Simulation summary

[r2SCAN meta-GGA] Ag2CdSiSeTe3 in Cm, (010) surface, 8.8 Å film: surface energy = 0.35 J/m2